Relaxed structures from a DFT study of interstitial H near the interface of GeO2 on Ge(110)

They can include metastable forms and reference structures, such as a clean host or a free molecule. Learned potentials proposed many of the starting structures, and made any amorphous part.

A periodic cell (Ge127H5O71, net moment 1 μB), relaxed in r2SCAN:
203
Lattice="11.3532 0 0 0 12.0419 0 -0.2367 0.3268 27.2834" pbc="T T T"
Ge 2.763 2.108 0.688
Ge 8.472 6.117 0.69
Ge 2.61 6.161 0.745
Ge 2.648 10.062 0.801
Ge 8.39 10.108 0.788
Ge 1.339 0.126 0.876
Ge 7.082 0.122 0.89
Ge 8.647 1.952 0.942
Ge 7.242 3.983 0.884
Ge 1.3 4.076 0.851
Ge 1.171 8.125 1.019
Ge 7.052 8.097 1.015
Ge 4.237 2.129 2.697
Ge 4.223 6.103 2.704
Ge 5.572 0.075 2.8
Ge 5.708 4.102 2.82
Ge 9.862 6.102 2.783
Ge 4.16 10.099 2.8
Ge 9.803 10.139 2.824
Ge -0.018 0.038 2.921
Ge 9.991 2.084 2.942
Ge -0.021 4.125 2.91
Ge 5.621 8.108 2.964
Ge 11.213 8.136 3.024
Ge 7.003 0.093 4.816
Ge 2.815 2.099 4.754
Ge 2.834 6.1 4.784
Ge 8.46 6.101 4.831
Ge 1.416 0.068 4.887
Ge 8.455 2.087 4.855
Ge 1.411 4.113 4.878
Ge 7.042 4.104 4.873
Ge 1.388 8.097 4.92
Ge 7.042 8.111 4.947
Ge 2.809 10.099 4.854
Ge 8.433 10.139 4.851
Ge 5.622 0.097 6.837
Ge 4.199 2.104 6.809
Ge 9.897 2.097 6.848
Ge 4.225 6.114 6.838
Ge 9.889 10.123 6.838
Ge -0.037 0.087 6.869
Ge -0.036 4.108 6.868
Ge 5.632 4.101 6.872
Ge 9.888 6.108 6.857
Ge -0.044 8.108 6.901
Ge 4.229 10.111 6.859
Ge 5.649 8.106 6.955
Ge 2.777 2.1 8.826
Ge 2.801 6.112 8.85
Ge 2.789 10.114 8.849
Ge 7.074 12.137 8.814
Ge 8.492 2.101 8.851
Ge 1.368 4.122 8.886
Ge 7.067 4.105 8.867
Ge 8.498 6.103 8.9
Ge 1.371 8.105 8.897
Ge 8.484 10.115 8.857
Ge 1.37 12.129 8.878
Ge 7.075 8.103 8.956
Ge 4.217 2.097 10.815
Ge 9.922 2.134 10.848
Ge 5.628 4.103 10.848
Ge 4.255 10.103 10.814
Ge 5.637 12.128 10.79
Ge -0.034 4.144 10.91
Ge 4.216 6.107 10.875
Ge -0.018 8.113 10.922
Ge 9.907 10.104 10.855
Ge -0.048 12.128 10.889
Ge 9.858 6.131 10.972
Ge 5.656 8.099 10.985
Ge 7.167 12.134 12.693
Ge 2.793 2.077 12.813
Ge 8.468 2.139 12.806
Ge 2.927 10.143 12.841
Ge 1.434 12.083 12.847
Ge 1.376 4.089 12.926
Ge 6.95 4.106 12.905
Ge 2.817 6.108 12.903
Ge 1.463 8.146 12.896
Ge 8.503 10.081 12.856
Ge 8.38 6.116 12.999
Ge 6.991 8.159 13.099
Ge 5.866 0.27 14.693
Ge 9.894 1.943 14.778
Ge 4.199 2.046 14.805
Ge -0.022 8.062 14.84
Ge 9.901 10.032 14.849
Ge 4.37 10.38 14.837
Ge -0.035 11.996 14.798
Ge 11.21 4.013 14.883
Ge 5.451 4.158 14.897
Ge 9.906 6.079 14.934
Ge 4.171 6.269 14.969
Ge 5.55 8.279 15.221
O 7.016 0.393 16.106
O 6.752 4.048 16.13
H 9.001 10.021 16.088
O 3.14 10.69 16.081
O 3.115 1.635 16.174
O 0.85 4.105 16.375
O 3.067 6.222 16.38
O 0.812 8.118 16.426
O 0.774 11.973 16.394
O 9.118 6.308 16.541
Ge 8.489 1.236 16.632
Ge 2.476 12.153 16.749
O 6.137 8.221 16.929
H 6.326 11.505 17.241
Ge 2.078 7.324 17.295
O 5.639 10.992 17.723
O 9.236 12.078 17.737
O 11.194 1.954 17.835
Ge 6.971 3.712 17.814
O 8.101 2.406 17.899
Ge 0.321 3.612 17.958
O 2.962 8.604 18.08
Ge 9.212 5.805 18.2
Ge 6.104 9.41 18.237
O 2.728 12.238 18.47
O 5.531 3.139 18.645
O 10.372 4.574 18.599
O 7.644 5.107 18.622
O 1.403 6.362 18.592
Ge 10.423 0.731 18.806
O 7.732 9.347 18.908
O 1.675 3.62 19.054
O 9.506 7.14 19.302
O 0.104 11.523 19.441
Ge 2.192 5.184 19.615
O 3.952 5.269 19.563
O 5.094 9.134 19.643
Ge 3.381 8.914 19.746
Ge 1.802 11.701 19.836
Ge 8.28 8.145 20.03
Ge 4.874 3.881 20.069
O 9.823 1.641 20.195
O 6.918 7.119 20.449
O 2.416 10.192 20.441
O 3.163 7.621 20.892
O 1.901 0.86 21.103
O 3.8 3.003 21.09
O 6.287 4.312 21.071
O 1.558 5.407 21.223
O 7.402 0.636 21.254
O 8.797 8.926 21.517
O 4.584 0.326 21.63
Ge 8.914 1.392 21.616
H 7.596 3.409 21.595
Ge 6.689 5.928 21.656
Ge 3.323 1.514 21.854
Ge 1.979 6.928 21.959
O 8.388 3.086 22.121
O 0.545 7.913 22.141
O 6.257 10.27 22.215
Ge 6.146 12.01 22.301
O 8.144 5.679 22.632
O 5.331 6.445 22.612
Ge 7.716 9.472 22.795
O 9.889 0.998 22.982
O -0.05 10.558 22.97
O 2.875 1.816 23.509
O 2.683 6.507 23.501
Ge 0.216 8.928 23.518
Ge 8.583 4.277 23.565
O 8.485 10.768 23.652
O 7.223 8.176 23.832
Ge 10.059 11.486 23.779
O 6.334 0.735 23.861
O 10.229 4.318 24.037
Ge 5.699 7.346 24.062
O 4.553 3.861 24.328
O 10.108 8.414 24.377
O 4.424 8.438 24.547
Ge 3.049 3.044 24.744
O 7.407 3.746 24.708
O 1.74 4.219 24.735
O 1.543 8.779 24.676
Ge 2.005 7.087 24.991
H 3.974 12.273 25.005
O 0.224 2.066 25.168
Ge 0.09 3.816 25.229
Ge 5.875 4.442 25.293
O 6.078 6.169 25.282
Ge 5.448 12.193 25.289
O 0.397 6.387 25.355
O 10.457 11.614 25.45
O 5.984 10.524 25.553
Ge 10.416 7.461 25.832
Ge 4.752 9.369 26.016
O 3.232 2.289 26.308
O 9.04 6.532 26.335
O 3.048 6.766 26.344
Ge 10.855 1.014 26.397
O 3.375 10.281 26.564
O 5.998 1.019 26.687
O 9.344 1.864 26.742
H 9.019 10.393 26.82
O 11.096 4.25 26.89
O 5.688 4.04 26.959
O 10.923 8.523 27.117
O 5.423 8.269 27.162

A periodic cell (Ge127H5O71, charge -1), relaxed in r2SCAN:
203
Lattice="11.3532 0 0 0 12.0419 0 -0.2367 0.3268 27.2834" pbc="T T T"
Ge 2.769 2.109 0.705
Ge 8.475 6.124 0.718
Ge 7.231 3.995 0.824
Ge 2.618 6.183 0.75
Ge 2.648 10.064 0.811
Ge 8.384 10.13 0.766
Ge 1.341 0.129 0.872
Ge 7.068 0.133 0.928
Ge 8.639 1.964 0.93
Ge 1.33 4.086 0.894
Ge 7.059 8.111 0.997
Ge 1.173 8.132 1.05
Ge 4.252 2.107 2.704
Ge 4.234 6.095 2.703
Ge 5.715 4.088 2.791
Ge 9.867 6.094 2.804
Ge 4.166 10.086 2.811
Ge 9.8 10.133 2.815
Ge -0.022 0.037 2.913
Ge 5.587 0.057 2.85
Ge 9.984 2.084 2.939
Ge -0.015 4.12 2.939
Ge 5.636 8.103 2.963
Ge 11.211 8.132 3.048
Ge 2.815 2.079 4.746
Ge 2.838 6.084 4.787
Ge 8.455 6.082 4.83
Ge 7.017 0.068 4.853
Ge 8.459 2.073 4.862
Ge 1.414 4.092 4.902
Ge 7.037 4.081 4.859
Ge 1.389 8.08 4.935
Ge 2.808 10.083 4.861
Ge 8.442 10.118 4.855
Ge 1.408 12.09 4.885
Ge 7.042 8.092 4.956
Ge 4.199 2.065 6.792
Ge 4.222 6.08 6.843
Ge 9.886 6.073 6.838
Ge 9.89 10.085 6.844
Ge 9.89 2.065 6.863
Ge -0.037 4.076 6.886
Ge 5.63 4.067 6.864
Ge -0.044 8.074 6.911
Ge 4.224 10.085 6.87
Ge -0.043 12.099 6.87
Ge 5.626 12.108 6.861
Ge 5.64 8.08 6.96
Ge 2.77 2.056 8.796
Ge 7.073 12.084 8.843
Ge 8.488 2.059 8.876
Ge 1.369 4.077 8.899
Ge 7.056 4.058 8.87
Ge 2.799 6.074 8.862
Ge 8.483 6.064 8.859
Ge 1.37 8.066 8.906
Ge 2.781 10.079 8.86
Ge 8.479 10.066 8.861
Ge 1.355 12.085 8.882
Ge 7.057 8.06 8.967
Ge 4.218 2.029 10.764
Ge 4.214 10.05 10.848
Ge 5.627 12.062 10.811
Ge 9.915 2.079 10.881
Ge 5.615 4.05 10.857
Ge -0.025 4.085 10.929
Ge 4.204 6.055 10.893
Ge 9.868 6.074 10.887
Ge -0.018 8.062 10.924
Ge 9.887 10.041 10.866
Ge -0.068 12.062 10.893
Ge 5.632 8.06 10.996
Ge 2.764 1.956 12.716
Ge 7.146 12.087 12.724
Ge 8.454 2.09 12.841
Ge 1.414 3.994 12.936
Ge 6.953 4.068 12.907
Ge 2.828 6.042 12.943
Ge 8.371 6.085 12.851
Ge 1.409 8.047 12.943
Ge 2.898 10.048 12.904
Ge 8.484 10.035 12.871
Ge 1.387 11.987 12.863
Ge 6.97 8.106 13.102
Ge 5.867 0.202 14.748
Ge 4.166 1.964 14.681
Ge 9.847 5.938 14.768
Ge -0.098 11.973 14.823
Ge 9.819 1.907 14.861
Ge 11.211 3.938 14.854
Ge 5.413 4.044 14.882
Ge -0.117 7.979 14.887
Ge 9.864 9.986 14.881
Ge 4.373 10.307 14.92
Ge 4.18 6.191 15.045
Ge 5.584 8.204 15.302
O 3.017 1.65 16.013
O 7.013 0.252 16.148
O 8.701 5.65 16.088
H 8.939 9.989 16.098
O 3.075 10.71 16.054
O 6.486 3.411 16.151
O 0.697 4.163 16.413
O 2.993 6.161 16.373
O 0.838 8.117 16.376
O 0.735 11.979 16.397
Ge 8.429 1.17 16.745
Ge 2.439 12.193 16.712
O 6.349 8.12 16.912
Ge 2.023 7.274 17.315
H 6.23 11.347 17.338
O 5.555 10.725 17.675
O 11.023 1.983 17.764
O 9.263 12.013 17.776
Ge 6.764 3.509 17.873
Ge 8.836 5.788 17.854
Ge 0.037 3.672 17.969
O 7.944 2.248 18.05
O 2.947 8.55 18.054
O 9.226 7.391 18.239
O 7.276 5.097 18.323
Ge 6.262 9.253 18.303
O 2.781 0.341 18.4
O 10.013 4.602 18.454
O 1.26 6.349 18.578
Ge 10.446 0.715 18.839
O 5.389 3.073 18.857
O 1.343 3.639 19.126
O 7.788 9.505 19.06
O 3.764 5.271 19.429
O 0.244 11.553 19.372
Ge 2.025 5.158 19.62
O 5.183 8.768 19.603
Ge 3.455 8.857 19.703
Ge 1.934 11.767 19.795
Ge 8.814 8.294 19.884
H 10.281 8.631 20.034
O 9.918 1.608 20.234
Ge 4.804 4.067 20.169
O 7.785 6.843 20.242
O 2.66 10.28 20.334
O 3.07 7.635 20.873
O 2.007 0.895 21.082
O 6.148 4.634 21.107
O 3.671 3.233 21.202
O 1.465 5.429 21.248
O 7.535 0.744 21.432
O 4.723 0.626 21.649
Ge 6.952 6.132 21.552
Ge 9.017 1.616 21.703
O 8.613 8.947 21.68
Ge 3.35 1.663 21.882
Ge 1.936 6.937 21.971
O 8.686 3.275 22.087
O 0.5 7.903 22.192
O 5.655 7.084 22.289
O 6.183 10.468 22.417
Ge 6.219 12.211 22.423
O 8.065 5.801 22.882
Ge 7.659 9.611 22.915
O 10.035 1.057 23.008
O -0.066 10.553 22.98
O 2.797 1.853 23.535
Ge 8.622 4.275 23.505
O 2.702 6.525 23.495
Ge 0.182 8.94 23.553
O 8.473 10.909 23.779
Ge 10.075 11.545 23.774
O 6.294 0.886 24.027
Ge 5.79 7.491 23.974
O 10.211 4.502 24.204
O 7.198 8.488 24.19
O 4.565 3.801 24.308
O 10.105 8.419 24.449
O 4.412 8.457 24.548
O 7.463 3.732 24.712
O 1.538 8.79 24.689
Ge 3.039 3.068 24.768
O 1.774 4.287 24.84
Ge 2.052 7.118 24.997
O 5.966 6.169 25.079
H 3.91 12.276 25.06
O 0.258 2.163 25.229
Ge 5.926 4.443 25.181
Ge 0.091 3.918 25.28
O 10.569 11.642 25.444
Ge 5.381 12.251 25.373
O 0.456 6.415 25.453
O 5.953 10.607 25.695
Ge 10.438 7.46 25.874
Ge 4.758 9.369 26.007
O 3.24 2.314 26.343
Ge 10.886 1.047 26.382
O 9.078 6.52 26.409
O 3.074 6.804 26.378
O 3.345 10.228 26.583
O 5.843 1.047 26.837
O 9.345 1.828 26.766
H 9.035 10.436 26.813
O 5.704 4.143 26.885
O 11.112 4.277 26.977
O 5.419 8.274 27.181
O 10.908 8.525 27.184

A periodic cell (Ge127H5O71, charge -1), relaxed in r2SCAN:
203
Lattice="11.3532 0 0 0 12.0419 0 -0.2367 0.3268 27.2834" pbc="T T T"
Ge 2.816 2.054 0.692
Ge 8.496 6.087 0.71
Ge 2.727 10.005 0.738
Ge 1.391 0.066 0.841
Ge 2.658 6.138 0.755
Ge 8.421 10.089 0.771
Ge 7.103 0.09 0.891
Ge 8.667 1.931 0.913
Ge 1.385 4.034 0.905
Ge 7.253 3.959 0.883
Ge 1.22 8.1 1.03
Ge 7.088 8.075 0.998
Ge 4.284 2.088 2.707
Ge 4.266 6.083 2.71
Ge 5.622 0.042 2.823
Ge 5.739 4.075 2.832
Ge 9.898 6.079 2.797
Ge 4.206 10.067 2.776
Ge 9.835 10.117 2.815
Ge 10.016 2.059 2.921
Ge 0.014 4.099 2.933
Ge 0.021 12.055 2.891
Ge 5.673 8.088 2.968
Ge 11.248 8.118 3.029
Ge 2.838 2.08 4.749
Ge 7.041 0.07 4.834
Ge 8.49 2.07 4.848
Ge 2.858 6.089 4.782
Ge 8.489 6.084 4.838
Ge 2.837 10.084 4.829
Ge 1.435 4.095 4.899
Ge 7.07 4.083 4.878
Ge 1.411 8.086 4.926
Ge 8.468 10.121 4.852
Ge 1.435 12.089 4.873
Ge 7.073 8.093 4.96
Ge 5.64 0.087 6.84
Ge 4.215 2.087 6.804
Ge 9.914 2.084 6.849
Ge 4.239 6.104 6.834
Ge 4.24 10.104 6.847
Ge 9.906 10.111 6.845
Ge -0.018 4.097 6.881
Ge 5.647 4.09 6.866
Ge 9.906 6.096 6.858
Ge -0.028 8.101 6.903
Ge -0.02 12.119 6.859
Ge 5.659 8.103 6.957
Ge 2.781 2.095 8.817
Ge 2.807 6.116 8.844
Ge 2.794 10.116 8.839
Ge 7.078 12.133 8.824
Ge 8.5 2.098 8.853
Ge 1.378 4.118 8.895
Ge 7.074 4.099 8.86
Ge 8.497 6.108 8.889
Ge 1.375 8.106 8.9
Ge 8.487 10.114 8.861
Ge 1.369 12.123 8.877
Ge 7.07 8.103 8.968
Ge 4.209 2.099 10.807
Ge 5.62 4.108 10.827
Ge 4.236 10.116 10.817
Ge 5.632 12.132 10.793
Ge 9.913 2.134 10.86
Ge -0.039 4.144 10.91
Ge 4.212 6.11 10.865
Ge 9.859 6.134 10.948
Ge -0.021 8.124 10.921
Ge 9.892 10.106 10.869
Ge -0.058 12.129 10.888
Ge 5.64 8.117 10.992
Ge 7.149 12.146 12.7
Ge 2.76 2.083 12.793
Ge 8.451 2.152 12.817
Ge 1.353 4.102 12.933
Ge 6.936 4.12 12.874
Ge 2.804 6.117 12.885
Ge 8.359 6.138 12.949
Ge 1.462 8.162 12.892
Ge 8.484 10.093 12.876
Ge 2.92 10.164 12.859
Ge 1.401 12.092 12.857
Ge 6.961 8.168 13.112
Ge 5.847 0.304 14.701
Ge 9.822 1.988 14.83
Ge 4.164 2.059 14.782
Ge -0.035 8.098 14.828
Ge -0.081 12.062 14.814
Ge 11.158 4.049 14.879
Ge 5.433 4.153 14.86
Ge 9.873 6.128 14.88
Ge 9.893 10.07 14.866
Ge 4.355 10.409 14.886
Ge 4.128 6.248 14.97
Ge 5.482 8.274 15.247
O 6.746 3.912 16.036
O 3.026 10.734 16.016
O 6.991 0.453 16.096
H 8.999 10.054 16.108
O 3.091 1.663 16.154
O 2.931 6.177 16.286
O 0.767 4.134 16.378
O 8.986 6.446 16.396
O 0.792 8.141 16.405
O 0.729 12.065 16.398
Ge 8.419 1.328 16.717
Ge 2.432 12.197 16.761
O 6.064 8.178 16.938
H 6.255 11.502 17.173
Ge 2.002 7.264 17.29
O 5.513 10.915 17.437
O 10.962 2.032 17.756
Ge 6.824 3.779 17.785
O 9.129 12.155 17.815
Ge 0.099 3.684 17.933
O 7.964 2.482 17.967
Ge 8.997 5.962 18.083
O 2.982 8.476 18.06
Ge 6.011 9.434 18.204
O 10.103 4.663 18.407
O 7.386 5.318 18.38
O 5.316 3.282 18.491
O 1.24 6.321 18.543
O 2.698 12.259 18.473
Ge 10.317 0.845 18.884
O 7.623 9.488 18.862
O 1.373 3.62 19.108
O 9.352 7.315 19.121
O 3.753 5.302 19.413
O 0.056 11.643 19.423
Ge 2.03 5.152 19.604
O 4.981 9.315 19.607
Ge 3.311 8.898 19.732
Ge 1.75 11.729 19.845
Ge 4.762 3.992 20.014
Ge 8.154 8.264 20.007
O 9.832 1.815 20.243
O 2.245 10.136 20.335
O 6.815 7.343 20.58
H 8.349 5.375 20.778
O 3.575 3.056 20.895
O 3.171 7.64 20.919
O 6.145 4.296 20.96
O 1.95 0.786 21.174
O 1.49 5.421 21.23
O 7.569 0.676 21.356
O 8.794 9.082 21.438
Ge 7.046 5.776 21.5
O 4.715 0.541 21.602
Ge 8.985 1.619 21.745
Ge 3.35 1.603 21.819
Ge 2.011 6.902 21.978
O 0.579 7.877 22.184
O 6.262 10.391 22.233
O 8.54 3.166 22.343
Ge 6.239 12.139 22.324
O 5.525 6.316 22.483
Ge 7.709 9.531 22.759
O 10.087 0.947 22.921
O 0.034 10.504 23.009
O 7.935 5.703 23.147
O 2.906 1.887 23.488
O 2.708 6.417 23.505
Ge 0.274 8.886 23.565
Ge 8.611 4.23 23.719
O 8.545 10.748 23.689
Ge 10.116 11.466 23.736
O 6.368 0.754 23.946
Ge 5.855 7.207 23.906
O 7.244 8.286 23.861
O 10.273 4.431 24.245
O 4.651 3.81 24.385
O 10.18 8.351 24.43
O 4.523 8.287 24.49
O 1.62 8.718 24.703
Ge 3.132 3.042 24.779
O 1.835 4.227 24.891
O 7.531 3.676 25.007
Ge 2.104 7.035 25.01
H 3.978 12.194 24.986
O 0.301 2.081 25.209
Ge 0.153 3.835 25.304
Ge 5.976 4.443 25.329
O 6.077 6.175 25.314
Ge 5.449 12.127 25.297
O 10.517 11.593 25.427
O 0.511 6.359 25.5
O 6.014 10.473 25.57
Ge 10.488 7.41 25.875
Ge 4.815 9.242 25.924
O 3.282 2.223 26.331
Ge 10.911 0.983 26.364
O 9.126 6.479 26.417
O 3.134 6.742 26.39
O 3.419 10.154 26.507
O 5.902 0.929 26.76
O 9.394 1.803 26.763
H 9.079 10.39 26.823
O 5.662 4.092 27.018
O -0.187 4.193 26.999
O 5.415 8.27 27.232
O 10.95 8.5 27.169

A periodic cell (Ge127H5O71, charge -1), relaxed in r2SCAN:
203
Lattice="11.3532 0 0 0 12.0419 0 -0.2367 0.3268 27.2834" pbc="T T T"
Ge 2.767 2.113 0.696
Ge 8.375 10.156 0.741
Ge 1.276 0.166 0.772
Ge 2.649 6.184 0.774
Ge 8.431 6.164 0.763
Ge 2.626 10.116 0.757
Ge 7.06 0.163 0.86
Ge 8.592 2.031 0.885
Ge 7.169 4.058 0.934
Ge 1.358 4.098 0.96
Ge 1.198 8.149 1.02
Ge 7.016 8.156 1.007
Ge 4.24 2.126 2.711
Ge 4.237 6.131 2.735
Ge 5.591 0.088 2.809
Ge 9.863 6.138 2.821
Ge 4.146 10.133 2.778
Ge 9.799 10.164 2.788
Ge 11.312 0.083 2.855
Ge 9.949 2.124 2.903
Ge 5.687 4.116 2.887
Ge 11.321 4.15 2.962
Ge 5.617 8.152 2.981
Ge 11.223 8.169 3.021
Ge 2.8 2.112 4.749
Ge 1.384 0.089 4.845
Ge 7.012 0.099 4.821
Ge 2.82 6.127 4.792
Ge 2.795 10.13 4.836
Ge 8.444 10.154 4.835
Ge 8.455 2.103 4.85
Ge 1.402 4.129 4.913
Ge 7.041 4.114 4.91
Ge 8.452 6.122 4.854
Ge 1.379 8.126 4.925
Ge 7.04 8.135 4.959
Ge -0.046 0.095 6.846
Ge 5.617 0.104 6.828
Ge 4.191 2.104 6.796
Ge 9.888 2.1 6.847
Ge 4.215 6.124 6.836
Ge 4.211 10.126 6.85
Ge 9.883 10.128 6.83
Ge -0.047 4.115 6.889
Ge 5.619 4.109 6.887
Ge 9.881 6.117 6.87
Ge -0.05 8.12 6.903
Ge 5.633 8.125 6.954
Ge 2.767 2.099 8.807
Ge 2.794 6.114 8.848
Ge 8.472 10.116 8.845
Ge 7.062 12.132 8.806
Ge 8.479 2.1 8.852
Ge 1.364 4.119 8.889
Ge 7.057 4.102 8.873
Ge 8.481 6.109 8.906
Ge 1.363 8.104 8.896
Ge 2.78 10.117 8.85
Ge 1.357 12.126 8.858
Ge 7.053 8.105 8.958
Ge 4.206 2.087 10.789
Ge 5.623 4.091 10.848
Ge 4.232 10.102 10.829
Ge 9.89 10.094 10.844
Ge 5.625 12.122 10.775
Ge 9.902 2.122 10.853
Ge -0.04 4.123 10.903
Ge 4.205 6.089 10.868
Ge -0.033 8.107 10.912
Ge -0.066 12.122 10.863
Ge 9.856 6.11 10.965
Ge 5.632 8.093 10.98
Ge 7.153 12.125 12.669
Ge 2.792 2.053 12.788
Ge 8.476 2.115 12.833
Ge 8.477 10.065 12.836
Ge 1.392 12.083 12.83
Ge 1.364 4.061 12.913
Ge 6.944 4.076 12.901
Ge 2.795 6.082 12.886
Ge 1.447 8.123 12.882
Ge 2.881 10.141 12.854
Ge 8.383 6.086 12.991
Ge 6.986 8.122 13.068
Ge 5.875 0.208 14.684
Ge 4.196 1.99 14.792
Ge -0.041 8.055 14.818
Ge 9.876 10.016 14.821
Ge 4.361 10.341 14.839
Ge -0.065 11.982 14.793
Ge 9.863 1.936 14.85
Ge 11.219 3.986 14.887
Ge 5.445 4.106 14.895
Ge 9.909 6.059 14.941
Ge 4.135 6.207 14.96
Ge 5.512 8.221 15.154
O 7.097 12.228 16.015
O 3.01 1.581 16.061
O 6.771 3.937 16.076
H 8.978 9.976 16.054
O 3.301 10.665 16.211
O 0.93 3.994 16.317
O 3 6.201 16.331
O 0.835 11.721 16.301
O 0.831 8.144 16.37
O 9.086 6.372 16.502
Ge 8.459 1.14 16.682
O 6.147 8.106 16.817
Ge 2.476 12.104 16.761
H 6.446 11.297 17.237
Ge 2.016 7.278 17.292
O -0.038 1.755 17.654
O 9.318 11.974 17.653
Ge 6.879 3.624 17.797
O 5.786 10.83 17.789
O 7.836 2.193 17.933
Ge 0.292 3.438 17.858
Ge 9.161 5.702 18.12
O 2.908 8.524 18.104
O 10.18 4.308 18.199
Ge 6.187 9.204 18.214
O 2.754 0.273 18.457
O 5.33 3.238 18.504
O 7.572 5.054 18.514
O 1.239 6.288 18.504
Ge 10.49 0.632 18.787
O 7.815 8.996 18.803
O 1.498 3.575 19.093
O 9.582 6.904 19.326
O 3.774 5.314 19.438
O 0.236 11.426 19.363
Ge 2.033 5.152 19.59
O 5.16 8.847 19.581
Ge 3.433 8.833 19.742
Ge 1.892 11.699 19.853
O 9.859 1.662 19.964
Ge 4.735 3.952 19.985
Ge 8.367 7.937 20.071
O 2.635 10.224 20.405
O 7.073 6.907 20.6
O 3.569 3.105 20.947
O 3.138 7.607 20.936
O 6.125 4.242 20.989
O 2.002 0.789 21.171
O 1.444 5.43 21.202
O 7.598 1.02 21.289
H 9.221 3.413 21.274
O 8.867 8.931 21.419
O 4.772 0.636 21.646
Ge 9.118 1.929 21.642
Ge 6.703 5.686 21.763
Ge 3.369 1.627 21.851
Ge 1.942 6.909 21.977
O 6.42 10.561 22.035
O 0.525 7.886 22.219
Ge 6.383 0.283 22.259
O 10.357 0.814 22.343
O 5.35 6.397 22.634
Ge 7.778 9.628 22.629
O 8.011 5.273 22.825
O 0.141 10.522 23.061
O 8.6 2.377 23.405
O 2.905 1.996 23.503
O 2.668 6.455 23.503
Ge 10.199 11.63 23.519
O 7.202 8.329 23.646
Ge 0.236 8.904 23.611
O 8.666 10.786 23.553
O 6.409 0.767 23.947
Ge 8.538 3.99 23.933
Ge 5.738 7.443 23.967
O 4.582 4.002 24.448
O 10.125 4.636 24.377
O 10.124 8.346 24.434
O 4.431 8.499 24.5
Ge 3.077 3.158 24.793
O 1.546 8.666 24.781
O 1.798 4.362 24.918
H 3.968 12.267 24.943
Ge 2.026 6.976 25.029
O 0.239 2.287 25.167
O 10.428 11.821 25.25
Ge 0.088 4.045 25.347
O 7.419 3.979 25.295
O 6.068 6.398 25.323
Ge 5.439 12.203 25.259
Ge 5.829 4.677 25.462
O 0.422 6.335 25.539
O 5.981 10.546 25.612
Ge 10.417 7.436 25.896
Ge 4.723 9.392 25.99
Ge 10.819 1.147 26.253
O 3.239 2.323 26.332
O 3.101 6.72 26.382
O 9.037 6.555 26.46
O 3.329 10.305 26.523
O 5.849 1.012 26.74
O 9.319 1.964 26.723
H 9.025 10.44 26.785
O -0.226 4.263 27.074
O 5.48 4.376 27.147
O 10.919 8.528 27.169
O 5.307 8.37 27.264
